First-principles data

formula  space group  case  theory  remark  result
θ-Al2O3  C2/m  N on O's site next to a vacancy of Al, charge +3, spin 1/2, on the Al site with 4 O at a mean 1.77 Å and the O site with 3 Al at a mean 1.83 Å, about Cs symmetry, nucleus: O with 1 N at 1.34 Å and 3 Al at 2.15 to 2.17 Å, 1.34 Å from the atom with the most spin  r2SCAN on HSE06 geometries  -  nuclear quadrupole coupling constant of ¹⁷O -14.7 MHz; net unpaired spin inside the atomic Voronoi polyhedron 0.130 electrons
GaN(0001), with NH2 on three in four of the top Ga atoms and NH3 on the rest, after replacing 2.9 NH2 per nm² by Cl  -  reaction NH2(surface) + HCl(g) → Cl(surface) + NH3(g), 1.05 nm² cell  HSE06//r2SCAN+rVV10  not checked against measurements; the polar slab has an unscreened field  integral reaction energy at this coverage, averaged from zero coverage -1.15 eV; interval-averaged reaction energy (coverage from 1.0/nm² to the current coverage) -1.06 eV
H-terminated 4H-SiC(0001) (one H per surface Si atom)  -  etch step (*C)3SiH + Cl(g) → (*C)3Si• + HCl(g) (Cl• taking H), 0.98 nm² cell  r2SCAN+rVV10  not checked against measurements; on the hexagonally stacked one of this polytype's two terraces; without the halogen atom's spin-orbit coupling  E(separated products) − E(separated reactants) -0.64 eV
layered hexagonal ZnO alloyed with Cd (8.33% of the cation sublattice), flat layers imposed  -  clamped to the wurtzite phase's (0001) plane at 0% biaxial strain, one quasi-random Zn44Cd4O48 cell  LDA  not checked against measurements  energy relative to the wurtzite film 261.9 meV per formula unit
clean tetragonal SrTiO3(001) with TiO2 as the outermost layer  -  etch step ClF3(g) → Cl (on 2 O) + 3 F (each on 1 Ti) (ClF3 breaking its Cl-F bond), 1.21 nm² cell  RPBE//r2SCAN+rVV10  not checked against measurements  pre-reaction adsorption energy, negative for a bound state -1.32 eV; reaction energy with the separated reactants as the zero of energy -4.04 eV
O2 as a molecular interstitial in an amorphous oxide with cation composition In:Zn = 1:2  -  at a site beside a void where it rests at charge 0 as a triplet O2 molecule, with O bonded to Zn at 2.44 Å, and O bonded to Zn at 2.21 Å, Zn at 2.38 Å, Fermi level at the conduction band minimum, against O2 gas  HISS  a learned potential made the glass; not checked against measurements, and a related check on crystals missed; without dispersion; one site in one model  formation energy in charge state -1 -0.15 eV; formation energy in charge state -2 -0.66 eV
the reaction HCOOH* → HCO* + OH* on Mo(110) precovered with 2.9 (CH3)3CN per nm²  -  1.75 nm² cell  RPBE//rev-vdW-DF2  -  reverse activation energy relative to the separately adsorbed products 1.80 eV
monoclinic HfO2(001) on amorphous SiO2  -  O atom (bonded to 1 H at 0.97 Å and 2 Hf at 2.03 to 2.18 Å; bonded to the added H; 0.1 Å into the monoclinic HfO2 from the interface) at an O vacancy with added 2 H (charge +4; 0.5 Å into the amorphous SiO2 from the interface) in a stack  r2SCAN ΔSCF on HSE06 geometries  atoms' shifts narrowly missed their lab check; one small model of the interface; atoms move off their sites; the passivant doesn't stay bonded at the defect  E_B(O 1s, with defect) − E_B(O 1s, same atom without defect) 3.66 eV
amorphous InGaZnO_x (In/Ga/Zn molar ratio 10/1/1)  -  O atom (bonded to 3 In; 3.93 Å from the defect) at interstitial H (charge +1; as a hydroxyl; nearest metals In at 2.5 Å, In at 2.6 Å, In at 2.6 Å, In at 2.7 Å and In at 3.2 Å)  LAK on r2SCAN geometries  such values missed their lab check; a learned potential made the glass  NQCC C_Q for ¹⁷O 4.36 MHz
splitting of CH2C(CH2)NC(CH2)N* into CH2C(CH2)N* and CH2CN* on the (010) face of NiSi terminated by nickel and silicon (b the shortest axis, c the longest)  -  -  optB88-vdW//rev-vdW-DF2  not checked against measurements; the surface itself rearranges  reaction energy for separately adsorbed reactants and products -0.29 eV
near-interface Si vacancy in SiO2/Si0.75Ge0.25(001) with the Si0.75Ge0.25 strained to match Si  -  0.9 Å into the Si0.75Ge0.25 from interface 1, at a site bonded to 2 O + 2 Si  HSE  one site in one model; the defect moves or rebonds away from this site  net spin polarization N↑ − N↓ in charge state -1 1 Bohr magnetons; minimum cross-vacancy O-Si distance, q = -1 1.64 Å; Hirshfeld spin on the main spin-bearing atom, Si, q = -1 0.29 Bohr magnetons
isolated Mo adatom at the B-type step (triangular microfacet) on Co(0001)  -  -  RPBE  -  step attachment energy at the ascending step edge, relative to the terrace (negative if bound to the step) -0.649 eV
reaction Sc(cyclo[C(CH2)CHCHCHCH])(MeCp)2* → Sc(MeCp)2* + cyclo[C(CH2)CHCHCHCH]* on Al/Sc-terminated Al3Sc(111)  -  -  harmonic transition-state theory on rev-vdW-DF2  this method missed its lab check on barriers; the surface itself rearranges  base-10 logarithm of the per-site reverse rate constant in s⁻¹ at 300 °C and unit coverages 6.4
amorphous InGaZnO_x (In/Ga/Zn molar ratio 2/1/3)  -  O atom (bonded to 1 In and 3 Zn; 3.13 Å from the defect) at an O vacancy (charge 0; the missing O was bonded to 3 In and 1 Zn; nearest metals Zn at 1.9 Å, In at 1.9 Å, In at 2.1 Å, In at 2.3 Å and Ga at 3.3 Å)  LAK on r2SCAN geometries  such values missed their lab check; a learned potential made the glass  NQCC C_Q for ¹⁷O -1.88 MHz
amorphous In-Ga oxide (In:Ga = 2:1)  -  In atom (bonded to 5 O; 3.71 Å from the defect) at interstitial H (charge -1; as H on metal; nearest metals In at 1.9 Å, In at 1.9 Å, Ga at 2.3 Å, In at 3.2 Å and Ga at 3.3 Å)  r²SCAN  such values missed their lab check, which had only other elements; a learned potential made the glass; usually not the lowest form at this charge  C_Q(¹¹⁵In) -150 MHz; quadrupolar asymmetry parameter η_Q 0.36
2H-MoS2  -  Cl–C complex (Cl_{S}–C_{S}), 2H polytype, at the measured lattice, charge 0, C3v symmetry, local vibrational mode: the 2nd highest of 2  GGA-PBEsol  -  harmonic vibrational frequency 599 cm^-1